Calculations on CrMnSTe [P3m1] with revPBE yield a net spin moment of 0.2 Bohr magnetons per atom.